First-principles data

## orthorhombic La$_{3}$Ir$_{2}$Ga$_{3}$ [Cmcm, #63]
DFT-r2SCAN results
unscreened free-carrier plasma energy ħω_p: 3.24 eV
minimum unscreened plasma energy over polarizations: 2.81 eV
lowest plasmon excitation energy: 13.17 eV
−ε$_{1}$/ε$_{2}$ at 633 nm: 0.06
solar absorptance α$_{s}$ (opaque): 41 %
visible light transmission (VLT) through a 10 nm film: 25 %